Calculated properties

* monolayer Cl-terminated Ge(111) (one Cl per top Ge atom) after uptake of a further 6.4 Cl atoms per nm², reaction Cl(g) → Cl(surface), in-plane supercell area: 1.25 nm2: HSE06//r2SCAN+rVV10 (remark: r2SCAN+rVV10 missed its lab check on metals; a rebuilt layer, which a real surface needn't reach) average ΔE of reaction over the coverage range from zero to the present coverage -2.25 eV
* zinc blende ZnO with Ge on 4.17% of the cation sites and compensating vacancies on 4.17% of the cation sites, stress-free, one quasi-random Zn44Ge2O48 cell: LDA (remark: not checked against measurements) lattice constant a 4.489 Å
* Ga-Zn-O in the amorphous phase (Ga:Zn at. ratio 5:1), O atom (bonded to 2 Ga and 1 Zn; 3.36 Å from the defect) at two interstitial H from a split H2 (charge 0; as one H on metal and a hydroxyl; the metals nearest to either H are Ga at 1.6 Å, Ga at 2.4 Å, Ga at 2.5 Å, Zn at 2.8 Å and Ga at 3.0 Å): LAK on r2SCAN geometries (remark: such values missed their lab check; a learned potential made the glass) ¹⁷O quadrupole coupling constant (C_Q) 4.87 MHz
* elementary step CH3NC(CH3)(O)NCH2* + * → CH3NC(CH3)O* + CH2N* on Co(0001): RPBE//rev-vdW-DF2 transition-state energy relative to the adsorbed reactant 0.20 eV
* wurtzite CdSe (P63mc) with I on 2.78% of the Se sites (4.9×10²⁰ cm⁻³), periodic array of neutral dopants, at the undoped r2SCAN+rVV10 lattice, no spin-orbit coupling: r²SCAN (remark: the same calculation in HSE06 missed its lab check) theoretical Δ(EC − EV) of the pristine host with the same density n of jellium-compensated electrons -0.014 eV, increase in the optical gap ΔEg,opt (undoped host, equal electron density in jellium) 1.230 eV, electron optical effective mass (undoped host, same electron concentration, jellium background) 0.332 mₑ, unscreened plasma frequency of the undoped host with the same number of electrons in a jellium background 1.42 eV
* β-Si3N4(0001) (OH: 6.0 nm⁻², NH: 6.0 nm⁻²), etch step (*N)2(*NH)SiF + HF(g) + NH3(g) → (*N)(*NH)SiF2 + *NH + NH3(g) (HF breaking the Si-N back bond (to *N), with NH3 as the proton's relay), lateral cell size: 1.50 nm²: HSE06-D3(BJ)//r2SCAN+rVV10 with a CCSD(T) cluster correction (remark: not checked against measurements; a proton is already shared or passed in the adsorbed state; the surface is metastable, as it has a lower form) energy of co-adsorption of both molecules prior to reaction (exothermic negative) -1.15 eV
* strontium- and hafnium-codoped wurtzite AlN, with 8.33% and 8.33% of cation sites occupied, respectively, zero stress, single Al40Sr4Hf4N48 SQS, lowest-energy unconstrained switching path found, 48 f.u. reversed: HSE06 on r2SCAN+rVV10 geometries theoretical VBM–CBM gap (at the transition state) 3.44 eV
* zircon-type hafnium(IV) silicate, Cu dopant on a Hf site, charge 0, spin 3/2, about Cs symmetry, nucleus: O with 1 Si at 1.67 Å and 1 Hf at 2.15 Å, 2.88 Å from the atom with the most spin: r2SCAN on HSE06 geometries (remark: a lower, rearranged state exists; the ground state is unsure) CQ(¹⁷O) -10.2 MHz, atomic spin population (Voronoi partitioning) 0.623 electrons